Simulation summary

According to DFT-r2SCAN, an O atom (bonded to 3 In and 1 Zn at 1.97 to 2.27 Å) in amorphous InGaZnO4 of low density (5.53 g/cm³) (defect-free, quenched sample 3) (remark: such values missed their lab check; a learned potential made the glass) has a C_Q(¹⁷O) of 1.41 MHz and a quadrupolar asymmetry of 0.86. At the HSE06 on r2SCAN geometries level, an O atom (bonded to 3 In and 1 Zn; 3.25 Å from the defect) at an O vacancy (charge +2; the missing O was bonded to 4 In and 1 Zn; nearest metals Zn at 2.2 Å, In at 2.5 Å, In at 2.6 Å, In at 2.7 Å and In at 2.8 Å) in amorphous In-Zn-O with In:Zn = 5:1 (remark: such values missed their lab check; a learned potential made the glass) shows a C_Q(¹⁷O) of -1.80 MHz. According to LAK on r2SCAN geometries, an O atom (bonded to 4 In; 3.34 Å from the defect) at interstitial H (charge -1; as a hydroxyl; nearest metals In at 2.7 Å, In at 2.7 Å, In at 2.9 Å, In at 3.0 Å and Ga at 3.0 Å) in amorphous multicomponent oxide with In, Ga and Zn cations in a mole ratio of 3:1:1 (remark: such values missed their lab check; a learned potential made the glass; metals trap two of the electrons, and in HSE06 such forms are almost never as stable as charge +1) has a C_Q(¹⁷O) of -1.64 MHz. According to LAK on r2SCAN geometries, an O atom (bonded to 1 In and 2 Ga; 3.36 Å from the defect) at interstitial H (charge +1; as a hydroxyl; nearest metals Ga at 2.3 Å, Ga at 2.4 Å, Ga at 2.5 Å, In at 3.1 Å and In at 3.2 Å) in amorphous In-Ga-O with In:Ga = 1:5 (remark: such values missed their lab check; a learned potential made the glass) has a C_Q(¹⁷O) of 4.95 MHz. According to LAK on r2SCAN geometries, an O atom (bonded to 3 In; to 4 In without the defect; 1.65 Å from the defect) at interstitial H (charge -1; as a hydroxyl; nearest metals In at 2.3 Å, In at 2.6 Å, In at 2.7 Å, In at 2.8 Å and In at 3.0 Å) in a-In2O3 (remark: such values missed their lab check; a learned potential made the glass; it may ionize in a larger cell; metals trap two of the electrons, and in HSE06 such forms are almost never as stable as charge +1; includes a lasting rearrangement of the glass) has a C_Q(¹⁷O) of 2.26 MHz. According to DFT-r2SCAN, an O atom (bonded to 2 In and 1 Ga; 2.60 Å from the defect) at an O vacancy (charge 0; the missing O was bonded to 2 In, 1 Ga and 1 Zn; nearest metals In at 1.5 Å, In at 1.7 Å, Ga at 2.3 Å, Zn at 2.9 Å and Ga at 3.4 Å) in amorphous In-Ga-Zn oxide (In:Ga:Zn = 3:1:2) (remark: such values missed their lab check; a learned potential made the glass; includes a lasting rearrangement of the glass) has a C_Q(¹⁷O) of 5.00 MHz and a quadrupolar asymmetry of 0.47. According to HSE06 on r2SCAN geometries, an O atom (of a hydroxyl; neighbours Zn at 2.03 Å (which has 4 O), Zn at 2.17 Å (3 O), In at 2.22 Å (6 O); H at 0.971 Å; 0.97 Å from the defect) at interstitial H (charge -1; as a hydroxyl; nearest metals Zn at 2.3 Å, Zn at 2.4 Å, In at 2.5 Å, Zn at 2.8 Å and Zn at 3.1 Å) in amorphous multicomponent oxide with In, Ga and Zn cations in a mole ratio of 1:1:2 (remark: such values missed their lab check; a learned potential made the glass; metals trap two of the electrons, and in HSE06 such forms are almost never as stable as charge +1) has a C_Q(¹⁷O) of -5.83 MHz and a quadrupolar asymmetry of 0.44. At the DFT-r2SCAN level, an O atom (bonded to 3 In; 2.68 Å from the defect) at an O vacancy holding two H (charge 0; as two H on metals; the missing O was bonded to 4 In; nearest metals In at 2.1 Å, In at 2.2 Å, In at 2.3 Å, In at 2.3 Å and In at 3.4 Å) in amorphous multicomponent oxide with In, Ga and Zn cations in a mole ratio of 10:1:1 (remark: such values missed their lab check; a learned potential made the glass; the sign means little, as η is near 1) shows a C_Q(¹⁷O) of -4.50 MHz and a quadrupolar asymmetry of 0.99. At the DFT-r2SCAN level, an O atom (bonded to 3 In and 1 Zn; 3.32 Å from the defect) at interstitial H (charge -1; as H on metal; nearest metals In at 1.9 Å, Zn at 1.9 Å, Zn at 2.4 Å, In at 2.5 Å and Ga at 3.2 Å) in amorphous multicomponent oxide with In, Ga and Zn cations in a mole ratio of 5:1:6 (remark: such values missed their lab check; a learned potential made the glass; usually not the lowest form at this charge) shows a C_Q(¹⁷O) of 1.69 MHz and a quadrupolar asymmetry of 0.38. According to DFT-r2SCAN, an O atom (bonded to 2 In and 1 Ga; 2.76 Å from the defect) at interstitial H (charge -1; as H on metal; nearest metals In at 1.9 Å, In at 2.0 Å, In at 3.2 Å, In at 3.4 Å and In at 3.5 Å) in amorphous In-Ga oxide (In:Ga = 3:1) (remark: such values missed their lab check; a learned potential made the glass; usually not the lowest form at this charge) has a C_Q(¹⁷O) of 6.08 MHz and a quadrupolar asymmetry of 0.14. According to DFT-r2SCAN, an O atom (bonded to 3 In; 2.92 Å from the defect) at an O vacancy (charge +2; the missing O was bonded to 2 In, 1 Ga and 1 Zn; nearest metals Zn at 2.5 Å, In at 2.8 Å, Ga at 2.8 Å, In at 3.3 Å and In at 3.5 Å) in amorphous multicomponent oxide with In, Ga and Zn cations in a mole ratio of 3:2:1 (remark: such values missed their lab check; a learned potential made the glass; includes a lasting rearrangement of the glass) has a C_Q(¹⁷O) of 5.11 MHz and a quadrupolar asymmetry of 0.15. According to DFT-r2SCAN, an O atom (bonded to 3 In; 3.09 Å from the defect) at an O vacancy holding two H (charge 0; as two H on metals; the missing O was bonded to 3 In and 1 Zn; nearest metals In at 2.1 Å, In at 2.1 Å, In at 2.1 Å, In at 3.3 Å and In at 3.8 Å) in amorphous multicomponent oxide with In, Ga and Zn cations in a mole ratio of 4:1:1 (remark: such values missed their lab check; a learned potential made the glass; includes a lasting rearrangement of the glass) has a C_Q(¹⁷O) of 2.66 MHz and a quadrupolar asymmetry of 0.70. At the HSE06 on r2SCAN geometries level, an O atom (bonded to 2 In and 1 Zn; 3.09 Å from the defect) at interstitial H (charge +1; as a hydroxyl; nearest metals In at 2.4 Å, In at 2.7 Å, In at 2.8 Å, In at 2.9 Å and In at 3.3 Å) in amorphous In-Zn oxide (In:Zn = 2:1) (remark: such values missed their lab check; a learned potential made the glass) shows a C_Q(¹⁷O) of 5.52 MHz. According to LAK on r2SCAN geometries, an O atom (bonded to 3 In and 1 Ga; 3.45 Å from the defect) at an O vacancy holding two H (charge +2; as one H on metal and a hydroxyl; the missing O was bonded to 2 In and 2 Zn; nearest metals Zn at 1.9 Å, In at 2.2 Å, In at 2.2 Å, Zn at 2.6 Å and Zn at 3.5 Å) in amorphous multicomponent oxide with In, Ga and Zn cations in a mole ratio of 2:1:1 (remark: such values missed their lab check; a learned potential made the glass) has a C_Q(¹⁷O) of -2.98 MHz. At the HSE06 on r2SCAN geometries level, an O atom (bonded to 1 In and 3 Zn; 3.74 Å from the defect) at interstitial H (charge +1; as a hydroxyl; nearest metals Zn at 2.3 Å, In at 2.6 Å, In at 2.7 Å, In at 2.8 Å and In at 2.9 Å) in amorphous multicomponent oxide with In, Ga and Zn cations in a mole ratio of 5:1:3 (remark: such values missed their lab check; a learned potential made the glass; the sign means little, as η is near 1) shows a C_Q(¹⁷O) of 2.16 MHz. According to HSE06 on r2SCAN geometries, an O atom (bonded to 3 Ga; 3.59 Å from the defect) at interstitial H (charge -1; as H on metal; nearest metals Ga at 1.6 Å, Ga at 2.2 Å, Ga at 3.2 Å, Ga at 3.3 Å and In at 3.4 Å) in amorphous In-Ga-Zn oxide (In:Ga:Zn = 1:4:1) (remark: such values missed their lab check; a learned potential made the glass; usually not the lowest form at this charge; includes a lasting rearrangement of the glass) has a C_Q(¹⁷O) of 4.51 MHz.